bare hexagonal La2O3(0001), ordered monolayer of the thiol C10H5F17S (R-SH → RS* + H*, R = 1H,1H,2H,2H-perfluorodecyl, H* on a surface anion)
functional: BEEF-vdW on rev-vdW-DF2 geometries
remark: this kind of calculation missed its lab check; at one density or more, includes a rearrangement of the surface
surface density that minimises the energy per adsorbed molecule (2.49, 2.99 and 3.74 compared): 3.74 molecules/nm²